DFT results

r2SCAN+rVV10 run on bare (0001)-oriented ruthenium surface, surface Ru atom (bonded to H and 9 Ru, and to C of the adsorbate; 0.1 Å above the adsorbate-free surface's top heavy atom; one of 2 alike) beside the adsorbed product of the step Ru(EtCp)2 → C14H17Ru* + H* (Ru(EtCp)2 dissociates at a C-H bond of an ethyl's CH3), adsorbed at a surface density of 0.99 × 10¹⁴ per cm² (remark: the product may have lower forms) finished: ruthenium–hydrogen bond length = 1.89 Å, length of the shortest ruthenium–ruthenium bond = 2.58 Å, length of the longest ruthenium–ruthenium bond = 2.81 Å, surface–adsorbate Ru–C bond length = 2.16 Å